DFT results

compound	space group	method	result
PbUCl$_6$	P$\bar{3}$1c	r²SCAN+U	mean Bader charge (Pb) 1.39 e; mean Bader charge (U) 2.45 e; mean Bader charge (Cl) -0.64 e
C12H16MoO7P	P-1	r²SCAN + SOC	valence spin splitting 0.00 meV; valence spin splitting coefficient α 0.00 eV Å; conduction spin splitting 0.00 meV; conduction spin splitting coefficient α 0.00 eV Å
NiWO(PO$_4$)$_2$	Pnma	r²SCAN+U	sizes of spin moments (with spin-orbit coupling, Ni) 1.71 μB; net spin moment (with spin-orbit coupling) 2.00 μB per formula unit
EuAg	Pnma	DFT (r2SCAN)	states at the Fermi level 0.71 per eV per atom
RaNiAtO6	C2	r²SCAN+U shifted to the HSE06 gap	refractive index at 589 nm (at 6° from c) 2.14; refractive index at 589 nm (along b) 2.45; refractive index at 589 nm (nearly perpendicular to the bc plane) 2.62
lead hexafluorozirconate (PbZrF$_6$)	Fm$\bar{3}$m	DFT (r2SCAN)	mean Bader basin volume (Pb) 22.9 Å³; mean Bader basin volume (Zr) 9.9 Å³; mean Bader basin volume (F) 17.8 Å³
Y3Zn2	P4/mmm	DFT (r2SCAN)	formation energy -0.29 eV/atom
CsBa2Zn2F9	R3m	DFT (r2SCAN)	mean electron effective mass 0.51 m_e
Sr$_2$LaNbO$_6$	P2$_1$/c	DFT (r2SCAN)	electron mass (along b) 0.85 m_e; electron mass (at 7° from a) 1.1 m_e; electron mass (at 7° from the normal to the ab plane) 1.5 m_e
AgAu$_2$Zn$_5$	I4/mmm	DFT (r2SCAN)	interband ε2 (3 eV) 12; interband ε2 (5 eV) 3.1
SrEuBr$_4$	P2/m	r²SCAN+rVV10	electron mass (along b) 0.40 m_e; electron mass (at 5° from the normal to the bc plane) 0.62 m_e; electron mass (at 5° from c) 0.83 m_e
Sr$_3$ErRhO$_6$	R$\bar{3}$c	DFT (r2SCAN)	mean Bader basin volume (Sr) 16.1 Å³; mean Bader basin volume (Er) 13.2 Å³; mean Bader basin volume (Rh) 11.5 Å³; mean Bader basin volume (O) 13.6 Å³